orthorhombic tridymite (SiO2) (C2221), Ga substituting for Si, 25% Ga / rSCAN / net spin magnetization integrated over the cell: 1 μ_B / maximum atom-resolved spin moment: 0.304 μ_B
Hf2ZrTi2N5 (Imm2), (010) surface, 4.4 Å film / LDA / WF: 2.51 eV
monoclinic In$_{6}$PAs$_{3}$Sb$_{2}$ (No. 8), substitutional Sn on the In site ($\mathrm{Sn_{In}}$) (site 2 of 6), substituted fraction x = 1/12 / r²SCAN (remark: doubtful) / energy of substitution: 0.26 eV
titanium dioxide(B), (100) surface, 17.3-Å-thick slab / LDA / conduction band minimum below the vacuum level: 4.99 eV [measured: TiO2 (phase not stated): electron affinity 4.1 eV (from conduction band minimum versus vacuum)]
rhombohedral ScAlO$_{3}$ (scandium aluminate) (No. 155), substitutional Ti on the Sc site ($\mathrm{Ti_{Sc}}$), substituted fraction x = 1/8 / AM05 (remark: doubtful: it includes the strain energy of another functional's geometry) / energy of substitution: 1.96 eV
WHf3Se8 (Pmm2) / r2SCAN+D3(BJ) / a: 3.547 Å / unit-cell parameter b: 12.97 Å / lattice constant c: 6.219 Å
monoclinic Pt$_{3}$Zn$_{3}$Ge$_{2}$ (No. 6), substitutional In on the Zn site ($\mathrm{In_{Zn}}$) (next to 5 Pt and 1 Zn), substituted fraction x = 1/12 / PBEsol / energy of substitution: 0.02 eV
trigonal SnGe$_{2}$SeTe$_{2}$ (No. 156), substitutional B on the Ge site ($\mathrm{B_{Ge}}$) (next to 6 Te), with 12.5% boron / PBEsol (remark: doubtful: the moment doesn't fit the electron count, so bands are partly filled on this k-mesh) / net spin magnetization integrated over the cell: 0.889 μ_B / maximum atom-resolved spin moment: 0.079 μ_B
VCrO$_{2}$Cl$_{2}$, 2D sheet / PBE / a: 3.266 Å / unit-cell parameter b: 3.836 Å / average distance from each atom to its closest neighbor: 2.104 Å / out-of-plane distance between the outermost atoms: 5.154 Å / Cr–neighbour distance averaged over the 4 closest atoms: 2.020 Å / V–neighbour distance averaged over the 4 closest atoms: 2.028 Å
tetragonal ZnCdHg$_{2}$S$_{4}$ (No. 111) / MACE-MPA-0 (machine-learned potential) / S-wave velocity of the polycrystalline material: 1.749 km s⁻¹ / θ$_{D}$ from elastic constants: 200.2 K
Sb2Te3 (R-3m) / PW91 / calculated band gap E$_{g}$: 0.00 eV [measured: band gap 0.3 eV (tetradymite, 298 K)]
monoclinic GeSi$_{2}$O$_{6}$ (No. 5), neutral Ge vacancy ($\mathrm{V_{Ge}}$), 36 atoms per supercell / LDA / net spin magnetization integrated over the cell: 4 μ_B / maximum atom-resolved spin moment: 0.895 μ_B
alpha-GaPO4 (P3121) / SevenNet-0 (machine-learned potential) / ΔE$_{f}$: -2.16 eV per atom [measured: formation enthalpy -2.441 eV/atom (trigonal)]
rhombohedral ScNbCo$_{2}$Sb$_{2}$ (No. 160) / LDA / atomic volume: 17.0 Å^3/atom
hexagonal Pb$_{2}$CGe (No. 186), (10$\bar{1}$0) surface, 3.6-Å-thick slab / PBE / WF: 4.15 eV
tetragonal SnGeO$_{4}$ (No. 113), (100) surface, 9.2-Å-thick slab / PBEsol / surface formation energy: 1.11 J/m²